Calculated properties

formula  space group  case  method  remark  result
bare monoclinic-phase ZrO2 (-111) substrate  -  surface O atom (bonded to 2 Zr, and to Ta of the adsorbate; 0.1 Å above the adsorbate-free surface's top heavy atom) beside reacted Ta(NtBu)(NEt2)3 (split into C12H29N3Ta (on O and Zr) and C4H10N (on Zr)), surface coverage 0.56 nm⁻²  r2SCAN on r2SCAN+rVV10 geometries  other products may be lower  ground-state Bader charge of O -1.24 e; O Bader charge (core-hole state, incl. hole charge) -0.77 e
gaseous TiCpCl2  -  name: dichloro(cyclopentadienyl)titanium  G0W0@ωB97X-D3(BJ)//ωB97X-D3(BJ)  not checked against measurements  vertical ionization energy from occupied level 7 (counted from the HOMO, degenerate levels as one) 12.3 eV; vertical ionization energy from occupied level 8 (counted from the HOMO, degenerate levels as one) 14.0 eV; vertical ionization energy from occupied level 9 (counted from the HOMO, degenerate levels as one) 14.3 eV; vertical ionization energy from occupied level 10 (counted from the HOMO, degenerate levels as one) 14.6 eV; vertical ionization energy from occupied level 11 (counted from the HOMO, degenerate levels as one) 18.4 eV; vertical ionization energy from occupied level 12 (counted from the HOMO, degenerate levels as one) 18.8 eV
α-Al2O3(1-102) (initially bare) after replacement of 4.1 O/nm² with 2 Br per O  -  reaction O(surface) + 2 HBr(g) → 2 Br(surface) + H2O(g), 1.22 nm² surface cell  rev-vdW-DF2//r2SCAN+rVV10  not checked against measurements; a rebuilt layer, which a real surface needn't reach  coverage-averaged reaction energy, 0 → this coverage -0.91 eV; avg. reaction energy, initial coverage 1.6 nm⁻², final coverage as stated -0.71 eV
Si-alloyed polar Pca2₁ Hf0.75Zr0.25O2 with Si on 3.12% of cation sites  -  zero stress, single Hf23Zr8SiO64 SQS, homogeneous polarization switching via the tetragonal phase  r2SCAN+rVV10  not checked against measurements; the tetragonal structure is distorted  polarisation switching barrier 31.3 meV per formula unit; energy of the switched state referenced to the as-built state, dopants staying on the same sites -2.1 meV per formula unit; ferroelectric polarization P_s along c, half of the total reversal 2P_s 48.4 μC cm⁻²
c-BN  -  zinc interstitial defect (Zn(i)), neutral point defects, number density 1·10²⁰ cm⁻³  PBEsol (partly with r2SCAN force constants) + T-matrix and Boltzmann transport  the same calculation in r2SCAN missed its lab check; from a small supercell, whose images affect the defect strongly  lattice thermal conductivity (LTC) at T = 200 K 300 W/m-K; lattice thermal conductivity (LTC) at T = 400 K 204 W/m-K; lattice thermal conductivity (LTC) at T = 600 K 186 W/m-K
(101)-oriented alpha-cristobalite SiO2 with a silanol number of 4.9 OH/nm2 (all single silanols)  -  reaction O-Ge(OEt)3* + Se(SiMe3)2 → O-Ge(OEt)2(Se(SiMe3))* + SiMe3(OEt) (ligand swap with a co-reactant; following O-H* + Ge(OEt)4 → O-Ge(OEt)3* + EtOH; the grafted Ge is bonded to one O of the surface), 1.63 nm² supercell  HSE06-D3(BJ)//r2SCAN+rVV10 with a ωB97M-V cluster correction  not checked against measurements  initial-state adsorption energy ΔE_ads (negative if energetically favourable) -0.83 eV; net energy change from isolated reactants to isolated products -0.67 eV; reaction energy ΔE from non-interacting reactants to adsorbed products, desorption not included -1.13 eV; energy required to desorb the gaseous product 0.46 eV
monoclinic HfO2  P21/c  Al on Hf's site next to Ta on Hf's site, charge -1, spin 1/2, about C1 symmetry, nucleus: Al with 6 O at 1.85 to 2.10 Å, part of the defect, 3.76 Å from the atom with the most spin  HSE  the isotropic part lacks core polarization  isotropic hyperfine parameter a for ²⁷Al 3.79 MHz; axial part b of the aluminum-27 hyperfine interaction (A∥ = A_iso + 2b) 0.48 MHz
non-crystalline Ga-Zn oxide of metal composition Ga:Zn = 1:2  -  O atom (bonded to 1 Ga and 3 Zn; 3.99 Å from the defect) (the lower in coupling of 2 such) at an O vacancy (charge +2; the missing O was bonded to 2 Ga and 1 Zn; nearest metals Zn at 2.8 Å, Ga at 2.9 Å, Ga at 3.0 Å, Zn at 3.0 Å and Ga at 3.3 Å)  LAK on r2SCAN geometries  such values missed their lab check; a learned potential made the glass; includes a lasting rearrangement of the glass  ¹⁷O QCC (C_Q) 2.01 MHz
amorphous In-Ga oxide (In:Ga = 1:2)  -  O atom (bonded to 3 In and 1 Ga at 1.91 to 2.21 Å), defect-free, quenched sample 5  LAK on r2SCAN geometries  such values missed their lab check; a learned potential made the glass  ¹⁷O QCC (C_Q) 1.29 MHz
amorphous phase of In-Ga-Zn-O with 3:1:2 cation stoichiometry  -  O atom (bonded to 1 In, 1 Ga and 1 Zn; 2.90 Å from the defect) at an O vacancy with one H 4.4 Å away (charge -1; as H on metal; the missing O was bonded to 3 In; the metals nearest to the vacant site are In at 1.5 Å, In at 2.2 Å, Ga at 2.5 Å, In at 2.7 Å and In at 3.5 Å)  r²SCAN  such values missed their lab check; a learned potential made the glass; it may ionize in a larger cell; metals trap two of the electrons, and in HSE06 such forms are almost never as stable as charge +1; includes a lasting rearrangement of the glass  ¹⁷O QCC (C_Q) 3.69 MHz; electric field gradient asymmetry parameter 0.63
non-crystalline In-Ga oxide of metal composition In:Ga = 1:1  -  O atom (neighbours In at 2.08 Å (which has 5 O), In at 2.10 Å (6 O), In at 2.13 Å (5 O); 2.38 Å from the defect) at an O vacancy (charge +2; the missing O was bonded to 3 In and 1 Ga; nearest metals In at 2.1 Å, Ga at 2.2 Å, In at 2.3 Å, In at 2.6 Å and Ga at 3.4 Å)  HSE06 ΔSCF on r2SCAN geometries  not checked against measurements; a learned potential made the glass; without the cell's charged background, about 0.2 eV higher per unit of positive charge  O 1s chemical shift in binding energy, referenced to the average of all O sites in the defect-free film -0.09 eV
NH2 adsorbed on bare Nb(110)  -  coverage 0.81 per nm², intact  vdW-DF2  -  minimum N-Nb distance between adsorbate N and surface Nb 2.30 angstrom
amorphous In-Ga-Zn oxide (In:Ga:Zn = 1:4:1)  -  In atom (bonded to 5 O at 2.08 to 2.27 Å), defect-free, quenched sample 5  LAK on r2SCAN geometries  such values missed their lab check, which had only other elements; a learned potential made the glass; the sign means little, as η is near 1  ¹¹⁵In nuclear quadrupole coupling constant (C_Q) -158 MHz
HCO on Al-terminated Ni2Al3(10-11)  -  -  r2SCAN+rVV10//rev-vdW-DF2  the same calculation in rev-vdW-DF2 missed its lab check  ΔE_f (vs. CH4(g), H2O(g), H2(g)) -0.06 eV
bare Ge(111), with adatoms and rest atoms (2×2)  -  etch step ClF3(g) → ClF (near the surface, with no covalent bond to it) + 2 F (each on 1 Ge) (ClF3 breaking its Cl-F bond), 1.66 nm² surface cell  r2SCAN+rVV10  not checked against measurements  ΔE (separated reactants → product) -5.75 eV
free-standing 2H-phase WSe2 monolayer with one Se atom replaced by OH2  -  -  r2SCAN+rVV10  such values missed their lab check  ε(+2/+1) − E_v 0.04 eV; E_c − ε(+2/+1) 1.66 eV; absolute (+2/+1) transition level (vacuum level = 0) -5.30 eV
complex of SiHI2CH3 with InH(CH3)2 formed when SiH2I2 and In(CH3)3 exchange ligands in the gas phase  -  multiplicity: singlet  PW6B95-D3(BJ)//ωB97X-D3(BJ)  not checked against measurements  ΔH(298 K) relative to separated reactants -62.7 kJ mol⁻¹
the reactant complex of the gas-phase protolysis Ta((CH3)3CN)(N(CH3)2)3 + (CH3)2NNH2 → Ta(CH3N(CH3)NH)((CH3)3CN)(N(CH3)2)2 + HN(CH3)2  -  singlet  ωB97X-D3(BJ)  -  entropy relative to the separated reactants at 298 K and 1 bar -199.5 J/(mol K); Hirshfeld partial charge summed over the first reactant's atoms -0.19 e
layered perovskite Sr5Ti4O13 (Ruddlesden-Popper type) with Pb occupying 4 of the Sr sites in every 2 formula units  -  lowest-energy arrangement found, stress-free relaxation, SG P-1, a ≤ b per the ideal Ruddlesden-Popper cell, single domain at 0 K with strain fixed  r2SCAN+rVV10 with PBEsol's Born charges and ε∞  this method missed its lab check  smallest eigenvalue of the static dielectric tensor 50.1; intermediate principal static dielectric constant 123; static dielectric constant ε_s (largest principal component) 212
CH3CH(CH3)OH* → CH3CH(CH2)OH* + H* on EtCp-precovered Rh(111) (1.9 EtCp/nm²)  -  surface cell area 1.57 nm²  harmonic transition-state theory on r2SCAN+rVV10//rev-vdW-DF2  the same calculation in rev-vdW-DF2 missed its lab check on clean surfaces' barriers; any barrier to entering the layer is left out; the slab's lower magnetic state isn't used; may be too fast, as any rise to the separated fragments isn't counted  log10 γ (reaction probability per gas-phase collision with the surface, no blocking by the layer, 300 °C) -2.6
zinc blende CdTe  -  cadmium divacancy (VCd–VCd), charge -2, atom: Te with 3 Cd at 2.77 to 2.80 Å, 2.6 Å from the defect  PBEsol ΔSCF on r2SCAN geometries  such values missed their lab check, which had only other elements  change in tellurium 3d binding energy from its perfect-crystal value -0.95 eV
gas-phase ion-pair formation e⁻ + InF3(SMe2) → InF3⁻ + Me2S⁺ + e⁻  -  -  CCSD(T)//ωB97X-D3(BJ)  not checked against measurements  minimum energy thermochemically required for the reaction at 0 K 7.49 eV
Al(111) (clean surface)  -  ordered monolayer of the carboxylic acid C8H8O2 (R-COOH → RCOO* + ½ H2, R = benzyl), 3.63 molecules/nm², 1 per cell  rev-vdW-DF2  this kind of calculation missed its lab check; such tilts were far too large  polar angle of the tail axis measured from the substrate normal 69 °
4H-SiC  -  tungsten incorporated on the silicon sublattice (WSi), polytype 4H, Si k-site, defect charge +1, spin S = 1/2, no carrier-phonon scattering, N_def = 1×10²⁰ cm⁻³  r2SCAN + T-matrix and Boltzmann transport  this method missed its lab check on dopants that give free carriers; the defect's scattering is probably a little low; leaves out scattering by the defect's spin or reorientation; rough, as its electronic state depends on the k-points  phonon thermal conductivity normal to the c-axis at 300 K 124 W/m-K; lattice thermal conductivity along the c axis at 300 K 111 W/m-K
anatase TiO2  I41/amd  Co on Ti's site, net spin 3 μB at charge +2 and 2 μB at charge +1, in a metastable form at charge +1  HISS  the same atoms are lower as another defect; the spin is unsure; the carrier changes its orbital on the way; the host also self-traps holes; such barriers missed their lab check, and real ones can be far lower  E_b (Marcus), hole capture, q = +1 0.03 eV
CH3OH* → CH3O* + H* on Ru(0001) precovered with 1.3 hfac nm⁻²  -  1.59 nm² cell, hfac: hexafluoroacetylacetonate  harmonic transition-state theory on r2SCAN+rVV10//rev-vdW-DF2  the same calculation in rev-vdW-DF2 missed its lab check on clean surfaces' barriers; the barrier may be too high, as the path starts above the reactants' lowest state  base-10 logarithm of the forward reaction rate constant in s⁻¹ at 200 °C 2.2; base-10 logarithm of the forward reaction rate constant in s⁻¹ at 300 °C 4.3; base-10 logarithm of the forward reaction rate constant in s⁻¹ at 400 °C 5.7; log₁₀(k_−1/s⁻¹), reverse step, per site with θ = 1 for each reacting adsorbate, T = 300 °C -1.1
film of HfO2 on SiO2-covered Si(001)  -  Hf atom (bonded to 6 O at 2.02 to 2.31 Å; 2.2 Å from the defect's centre; 1.3 Å into the amorphous HfO2 from the SiO2/HfO2 interface nearest the channel's upper face) at an O vacancy (charge +2; 0.1 Å into the amorphous HfO2 from the SiO2/HfO2 interface nearest the channel's upper face) in a stack  r2SCAN ΔSCF on HSE06 geometries  atoms' shifts narrowly missed their lab check; one small model of the interface; includes a wider rearrangement of the stack; atoms move off their sites; a final state kept from drawing electrons into an empty level; the frozen core made Hf's shifts 21% too large in test molecules  E_B − ⟨E_B⟩ for Hf 4f (average taken inside the amorphous HfO2 without the defect) 0.33 eV
SiH3Cl* dissociation to SiH2Cl* and H* on the Ni/Si-terminated NiSi(111) surface at a preadsorbed CO coverage of 8.6 nm⁻²  -  surface cell area 1.16 nm²  harmonic transition-state theory on optB88-vdW//rev-vdW-DF2  the same calculation in rev-vdW-DF2 missed its lab check on clean surfaces' barriers; the surface itself rearranges; the layer rearranges into a higher form than its reference, and a lower one may exist  log₁₀(k_−1/s⁻¹), reverse step, per site with θ = 1 for each reacting adsorbate, T = 300 °C 1.2
Lu-substituted polar orthorhombic Hf0.5Zr0.5O2 with Lu on 6.25% of cation sites and 1.56% of the O sites vacant to compensate it  -  (111) film, equibiaxial strain -2%, one SQS realization (Hf15Zr15Lu2O63), lowest unconstrained path found for polarization switching in 32 f.u.  HSE06 on r2SCAN+rVV10 geometries  -  theoretical band gap (at the transition state) 4.99 eV
aluminum nitride AlN  P63mc  (10-10) cleavage through a layer of substitutional Mn on Al sites, wurtzite phase, Mn areal density 1.62 nm⁻² (1 per 4 in-plane primitive cells), neutral supercell, cleavage plane between atomic layers separated by 1.79 Å, mixed Al/N termination on each side, Mn on the relaxed cleavage surface  r²SCAN  -  QTAIM atomic charge q(Mn) 1.40 e; d_min(Mn-N) 1.806 angstrom; height of manganese relative to the outermost substrate atom 0.03 angstrom; atomic magnetic moment of manganese 3.52 μ_B
the first transition state in the aqueous cleavage of the Ge-O bond of Ge(OH)3-OSiH3 (a cluster model of SiGe's oxide) by water  -  2 further explicit waters, in pure water, associative path; at this point: Ge-O forms  B3LYP-D4/C-PCM  -  distance between the central Ge and the leaving O 1.775 angstrom; magnitude of the imaginary wavenumber 59 cm-1; Ge···O distance for the bond being formed 2.703 angstrom; ∠(incoming group···central atom–leaving group) 176 °
a shorted capacitor of polar (Pca21) Hf0.5Zr0.5O2 (001) between N-ended TiN(111) electrodes  -  8 cation planes thick, ordered alloy, rock-salt TiN strained to fit the film, abrupt single-domain model, polarization counted from cubic fluorite, with 1/2 H added for each outermost cation at its top interface, polarized away from the top interface  LDA on r2SCAN+rVV10 geometries  not checked against measurements; an electrode reconstructed; an electrode reconstructed in the reference capacitor; includes any change in the interface's reconstruction  uncorrected E_add(H) relative to the stoichiometric interface and H2 at 0 K -1.50 eV per H added